Calculated properties

| Compound | System | Method | Remark | Result |
|---|---|---|---|---|
| clean (010)-oriented NiSi surface (Pnma convention, b shorter than a and c) | C atom (bonded to N and 3 C) of intact adsorbed tBuNH2, coverage 0.89 per nm² | PBEsol ΔSCF on r²SCAN+rVV10 geometries | its lab check passed, but had no case like this; the thin slab distorts; the surface is metastable, as it has a lower form; the hole is probably overscreened in this small cell | core-level C 1s binding energy (from the Fermi level, calibrated to one measured line) 287.03 eV |
| silanol-terminated SiO2 (α-cristobalite, (101) face) with 4.9 single ≡Si–OH sites per nm² | C atom (in C4H12N2P; bonded to 3 H and N; one of 4 alike) of the adsorbed product of the step O-H* + P(NMe2)3 → O-P(NMe2)2* + HNMe2, coverage 0.61 per nm² | PBEsol ΔSCF on r²SCAN+rVV10 geometries | its lab check passed, but had no case like this; the product may have lower forms | core-level C 1s binding energy (from the vacuum level of the adsorbate-free surface, calibrated to one measured line) 291.47 eV |
| uncovered (110) face of tungsten | C atom (bonded to 2 H, N and C; one of 3 alike) of intact adsorbed NEt3, coverage 0.88 per nm² | RPBE ΔSCF on r²SCAN+rVV10 geometries | its lab check passed, but had no case like this | core-level C 1s binding energy (from the Fermi level, calibrated to one measured line) 285.68 eV |
| pristine Cu2O(111) | C atom (bonded to H and 2 C) of intact adsorbed acetylacetone (enol), coverage 0.81 per nm² | PBEsol ΔSCF on r²SCAN+rVV10 geometries | its lab check passed, but had no case like this; another termination may be more stable; the surface is metastable, as it has a lower form; includes a rearrangement of the slab; less sure, as electrons probably drifted into a level that the hole pulls down | core-level C 1s binding energy (from the vacuum level of the adsorbate-free surface, calibrated to one measured line) 290.17 eV |
| bare monoclinic ZrO2(-111) | C atom (in C2H6ClSi; bonded to 3 H and Si; one of 2 alike) of reacted SiMe2Cl2 (split into C2H6ClSi (on O and Zr) and Cl (on Zr)), coverage 0.75 per nm² | r²SCAN ΔSCF on r²SCAN+rVV10 geometries | its lab check passed, but had no case like this; other products may be lower | core-level C 1s binding energy (from the vacuum level of the adsorbate-free surface, calibrated to one measured line) 289.59 eV |
| pristine AlN(10-10) | C atom (bonded to O and Co) of intact adsorbed CoCp(CO)2, coverage 1.08 per nm² | PBEsol ΔSCF on r²SCAN+rVV10 geometries | its lab check passed, but had no case like this; less sure, as electrons probably drifted into a level that the hole pulls down | core-level C 1s binding energy (from the vacuum level of the adsorbate-free surface, calibrated to one measured line) 291.96 eV |
| hydroxylated bixbyite Y2O3(111), with 3.1 bridging OH per nm² | C atom (in C5H7O2; bonded to 3 H and C; one of 2 alike) of reacted acetylacetone (enol) (split into C5H7O2 (on Y) and H (on O)), coverage 0.52 per nm² | HSE06 ΔSCF on r²SCAN+rVV10 geometries | its lab check passed, but had no case like this; other products may be lower | core-level C 1s binding energy (from the vacuum level of the adsorbate-free surface, calibrated to one measured line) 289.59 eV |
| p(2×2) asymmetric-dimer phase of clean Si0.5Ge0.5(100) | C atom (bonded to 3 H and C; one of 2 alike) of intact adsorbed Ru(EtCp)2, coverage 0.82 per nm² | PBEsol ΔSCF on r²SCAN+rVV10 geometries | its lab check passed, but had no case like this; one random arrangement of the alloy; partly dissociated, with a bond stretched by over 18% | core-level C 1s binding energy (from the vacuum level of the adsorbate-free surface, calibrated to one measured line) 289.87 eV |
| β-Si3N4(0001) surface with 6.0 OH and 6.0 NH groups per nm² | C atom (bonded to 3 H and C; C-C 1.53 Å; one of 2 alike) of intact adsorbed AlEt3, coverage 0.67 per nm² | r²SCAN ΔSCF on r²SCAN+rVV10 geometries | its lab check passed, but had no case like this; the surface is metastable, as it has a lower form | core-level C 1s binding energy (from the vacuum level of the adsorbate-free surface, calibrated to one measured line) 289.73 eV |
| (-111)-oriented monoclinic HfO2 after surface hydroxylation (2.3 × 10¹⁴ terminal and 2.3 × 10¹⁴ bridging OH groups/cm²) | C atom (in CH3Cl2Si; bonded to 3 H and Si) of reacted SiMeCl3 (split into CH3Cl2Si (on Hf and O) and Cl (on Hf)), coverage 0.76 per nm² | HSE06 ΔSCF on r²SCAN+rVV10 geometries | its lab check passed, but had no case like this; other products may be lower | core-level C 1s binding energy (from the vacuum level of the adsorbate-free surface, calibrated to one measured line) 289.57 eV |
| uncovered (100) face of copper | C atom (in C2H5Zn; bonded to 2 H, C and Zn) of the adsorbed product of the step ZnEt2 → ZnEt* + Et*, coverage 0.99 per nm² | PBEsol ΔSCF on r²SCAN+rVV10 geometries | its lab check passed, but had no case like this; the product may have lower forms | core-level C 1s binding energy (from the Fermi level, calibrated to one measured line) 283.28 eV |
| pristine rutile TiO2(110) | C atom (in C5HF6O2; bonded to H and 2 C) of reacted hexafluoroacetylacetone (enol) (split into C5HF6O2 (on Ti) and H (on O)), coverage 0.87 per nm² | PBEsol ΔSCF on r²SCAN+rVV10 geometries | its lab check passed, but had no case like this; other products may be lower | core-level C 1s binding energy (from the vacuum level of the adsorbate-free surface, calibrated to one measured line) 290.44 eV |
| a-Ta2O5 with OH coverage of 4.7 nm⁻² | C atom (in C6H17HfN2O; bonded to 3 H and C; one of 2 alike) of the adsorbed product of the step O-Hf(NEtMe)3* + H2O → O-Hf(NEtMe)2(OH)* + HNEtMe (earlier: Hf(NEtMe)4 binds at O-H and loses NEtMe as HNEtMe), coverage 0.79 per nm² | HSE06 ΔSCF on r²SCAN+rVV10 geometries | its lab check passed, but had no case like this; one small patch, and a learned potential made the glass; the surface is metastable, as it has a lower form; the product may have lower forms | core-level C 1s binding energy (from the vacuum level of the adsorbate-free surface, calibrated to one measured line) 289.37 eV |
| hydroxylated alpha-phase Al2O3 (0001) with 15.3 × 10¹⁴ bridging OH groups per cm² | C atom (in a molecule with no bond to the surface; bonded to 3 H and Si; one of 3 alike) of intact adsorbed trimethyl(pyrrolidino)silane, coverage 0.73 per nm² | r²SCAN ΔSCF on r²SCAN+rVV10 geometries | its lab check passed, but had no case like this | core-level C 1s binding energy (from the vacuum level of the adsorbate-free surface, calibrated to one measured line) 288.78 eV |
| clean (0001) surface of hexagonal La2O3 | C atom (in C2H5S; bonded to 3 H and C) of reacted EtSH (split into C2H5S (on La) and H (on O)), coverage 0.83 per nm² | r²SCAN ΔSCF on r²SCAN+rVV10 geometries | its lab check passed, but had no case like this; other products may be lower; a little less sure, as it converged slowly | core-level C 1s binding energy (from the vacuum level of the adsorbate-free surface, calibrated to one measured line) 289.46 eV |
| Pt(111), with a quarter layer of O in fcc hollows (2×2) | C atom (in C10H9Ru; bonded to 2 C and Ru, and to Pt of the surface) of the adsorbed product of the step RuCp2 → C10H9Ru* + H* (RuCp2 dissociates at a C-H bond of a ring), coverage 0.94 per nm² | r²SCAN ΔSCF on r²SCAN+rVV10 geometries | its lab check passed, but had no case like this; the program warned about the relaxation's electronic state; the product may have lower forms | core-level C 1s binding energy (from the Fermi level, calibrated to one measured line) 284.29 eV |
| Si(100)-(2×1), with one F on each dimer atom | C atom (in C9H17HfN2; bonded to 3 H and N; one of 4 alike) of reacted HfCp(NMe2)3 (split into C9H17FHfN2 (with F from the slab, with no bond to the surface) and C2H6N (on Si)), coverage 0.85 per nm² | HSE06 ΔSCF on r²SCAN+rVV10 geometries | its lab check passed, but had no case like this; other products may be lower | core-level C 1s binding energy (from the vacuum level of the adsorbate-free surface, calibrated to one measured line) 291.21 eV |